Simulation summary

| Crystal | Symmetry | Method | Lowest optical phonon frequency at Γ (imaginary shown as negative) [cm-1] |
|---|---|---|---|
| CdHgZn3S5 | R3m | DFT (PBEsol) | 23.20 |
| AgCu3O2 | R-3m | PBEsol+U+D3 | 69.69 |
| Pb6S3SeTe2 | P2/m | PET-OMat-S (machine-learned potential) | -53.19 |
| ScTiCN | R3m | PET-OMAD-S (machine-learned potential) | 221.2 |
| Na4MgTe2Cl2 | I4/mmm | r2SCAN meta-GGA | 45.80 |
| ordered InP0.2As0.8 | I-4m2 | PET-MAD-S 1.6 (machine-learned potential) | 43.53 |
| AgCuAl2O4 | P-6m2 | vdW-DF-cx | 38.09 |
| BiSbSeTe2 | Pm | PET-OMat-S+D3(BJ) (machine-learned potential) | 41.58 |
| GdGaO3 | C2/m | DFT (PBEsol) | 101.0 |
| PdNiSi2 | Pmmn | PET-OMat-S (machine-learned potential) | 88.24 |
| Fe4Ni | I4/mmm | EAM (force field) | 187.3 |
| SrLa | P-6m2 | DFT (PBEsol) | 53.45 |
| TiIrSi2 | Pmn21 | PET-MAD-S 1.6 (machine-learned potential) | 32.27 |
| ordered Mg0.5Zn0.5Se | R3m | PBEsol+D3 | 50.49 |
| ordered ZnSe0.2Te0.8 | R3m | SevenNet-0 (machine-learned potential) | 27.75 |
| AuCuSn2 | P-3m1 | DFT (PBE) | 77.33 |
| NbWO4 | Cmmm | DFT-LDA | 125.8 |
| Ga4AlN3P2 | R3m | MACE-MPA-0 (machine-learned potential) | 65.00 |
| ordered Ta0.5Nb0.5N | P-6m2 | PET-MAD-S 1.6 (machine-learned potential) | 152.1 |
| KTiSe2 | R3m | MACE-MPA-0 (machine-learned potential) | 94.29 |
| SnPtS2Se2 | P2/m | MACE-MPA-0+D3(BJ) (machine-learned potential) | 83.21 |
| Ga3PAsSb | Cm | PET-MAD-S 1.6 (machine-learned potential) | 71.61 |
| In4Te2SeS | Pm | PBE+D3(BJ) | 36.25 |
| InScO3 | R3c | MACE-MPA-0 (machine-learned potential) | 135.2 |
| ordered InP0.5Sb0.5 | R3m | PET-OMAD-S (machine-learned potential) | 39.95 |
| InGa4PSb4 | Cm | DFT (PBEsol) | 34.74 |
| Li2ZnGeO4 | C2/m | DFT (PBEsol) | 150.9 |
| ordered Mo0.75W0.25Si2 | Immm | SevenNet-l3i5 (machine-learned potential) | 101.2 |
| TiTaGeSi3 | C2 | MACE-MPA-0 (machine-learned potential) | 128.4 |
| Th2Al | I4/mcm | PET-MAD-S 1.6 (machine-learned potential) | 58.79 |
| VW2Si6 | Immm | MACE-MPA-0 (machine-learned potential) | 116.3 |
| CoPdNi | P3m1 | MACE-MPA-0 (machine-learned potential) | 98.93 |